Crystal  Symmetry  System  Method  Remark  Result
3C-SiC  F-43m  Re on C's site  HSE06 hybrid DFT  -  photoluminescence linewidth at 300 K for recombination of a conduction-band electron with the defect in charge state +2 0.37 eV
low-density amorphous InGaZnO₄ (4.75 g/cm³)  -  In atom (bonded to 5 O; 3.44 Å from the defect) at interstitial H (charge -1; as a hydroxyl; nearest metals Ga at 2.5 Å, Zn at 2.7 Å, In at 2.8 Å, In at 3.1 Å and In at 3.1 Å)  r2SCAN meta-GGA  such values missed their lab check, which had only other elements; a learned potential made the glass; metals trap two of the electrons, and in HSE06 such forms are almost never as stable as charge +1; includes a lasting rearrangement of the glass  C_Q(¹¹⁵In) 367 MHz; electric field gradient asymmetry parameter 0.13
gaseous SiCpMe3  -  name: (cyclopentadienyl)trimethylsilane  PBE0-D3(BJ)//ωB97X-D3(BJ)  not checked against measurements  ionization energy without geometry relaxation 8.02 eV; IE_ad 7.63 eV
the gas-phase dissociative electron attachment e⁻ + ZrF(NH2) → Zr(NH2)⁻ + F  -  -  CCSD(T)//ωB97X-D3(BJ)  not checked against measurements; a ground state's spin is unsure  thermodynamic threshold (T = 0 K) 6.09 eV
gas-phase reaction Ga(tfac) → Ga + tfac  -  tfac: trifluoroacetylacetonato  PBE0-D3(BJ)  not checked against measurements  enthalpy of bond dissociation at 298 K 419.6 kJ mol⁻¹; ΔrS(298 K, 1 bar) 138 J/(mol K)
monoclinic hafnium oxide  P2₁/c, monoclinic  interstitial B atom, total magnetization (μB): 0 for q = -1, 1 for q = -2  HSE06 + one-dimensional multiphonon theory  one charge is never the lowest (negative U); such values missed their lab check badly, and real capture can be far faster  σ_n(T = 300 K) for direct multiphonon capture of an electron at a defect of charge -1 1.6e-18 cm²; σ_n(T = 150 K) for direct multiphonon capture of an electron at a defect of charge -1 4.5e-20 cm²; σ_n(T = 450 K) for direct multiphonon capture of an electron at a defect of charge -1 8.1e-18 cm²; direct multiphonon rate coefficient for electron capture at T = 300 K into the defect with initial charge q = -1 1.5e-11 cm³/s; E_a of the electron capture cross section around 300 K, defect initially in charge state -1 0.12 eV
orthorhombic iridium monosilicide  Pnma, orthorhombic  freestanding 0.55 nm (100) film, 6 atomic layers thick, Si surface and Ir subsurface layers on each side, 1.00 Å apart before relaxation  r2SCAN meta-GGA  not checked against measurements  excess energy with respect to bulk at 0 K 0.871 eV/atom; effective surface energy γ_eff at 0 K (excess energy per nominal area) 2.73 J/m²
single N-for-O substitution in amorphous-phase In₂O₃  -  at the oxygen site whose three bonds to indium measured 2.09, 2.10 and 2.17 Å before defect formation  r2SCAN meta-GGA  a learned potential made the glass; not checked against measurements, and a related check on crystals missed; a single hole may be bound too weakly; one site in one model  trap depth E_c − E_t (+/0) 0.92 eV; trap level E_t − E_v (+/0) 0.03 eV
bare Cu(111) surface  -  ordered monolayer of the phosphonic acid C8H19O3P (R-PO(OH)2 → RPO3H* + ½ H2, R = octyl), 4.55 molecules per square nanometre, with 1 in the computational cell  rev-vdW-DF2  this kind of calculation missed its lab check  monolayer thickness (top atom of the uncoated surface to top atom of the molecules, excluding H) 12.5 Å
α-cristobalite SiO2(101) with 4.9 single silanols per nm²  -  band of the Si-O stretch of OH bonded to Hf and Si (mixed with the motion of the slab's own bonds; one mode per cell) at the reacting site after the step Hf-O-H* + SiCl4 → Hf-O-SiCl3* + HCl (earlier: HfCl4 binds at O-H and loses Cl as HCl, then H2O replaces the grafted group's Cl with OH, releasing HCl (three times)), 1.6 nm² cell  rev-vdW-DF2  such values missed their lab check in r2SCAN+rVV10; the product may have lower forms  harmonic frequency 811 1/cm
bare Si(001)-2×1 surface  -  reaction BH3(g) → BH2* + H* (dissociative adsorption; BH2 goes to the Ge atom and H to the Si atom) at neighbouring atoms of two dimers in one row (bare Si and bare Ge), 2.36 nm² supercell  rev-vdW-DF2//r2SCAN+rVV10  not checked against measurements  precursor-state adsorption energy before reaction (negative = bound) -1.95 eV; reaction energy ΔE, separated reactants → product -1.18 eV
cubic strontium titanate  Pm-3m, cubic  cleavage fracture on (100) planes, cubic perovskite structure, cut between atomic planes 1.95 Å apart, with Sr and O outermost on one side and Ti and O on the other  r2SCAN meta-GGA  in r2SCAN the structure is unstable, or nearly so, even before it's strained  dangling-bond density of the as-cut surface 32.8 per nm²